Simulation summary

* single Ir adatom on a monolayer of Ir adopting the in-plane lattice of Cu(111): PBEsol (remark: not checked against measurements; the adatom is partly embedded, or the surface buckles under it; the added element's arrangement is assumed) surface migration energy by the hopping mechanism, easiest direction 0.529 eV, surface exchange barrier 0.882 eV
* a single Ge adatom on Ru(0001): r2SCAN+rVV10 (remark: this method missed its lab check on barriers) surface migration energy by the hopping mechanism, easiest direction 0.257 eV
* single Sn adatom on the Mo(110) surface: r2SCAN+rVV10 (remark: this method missed its lab check on barriers) surface migration energy by the hopping mechanism, easiest direction 0.451 eV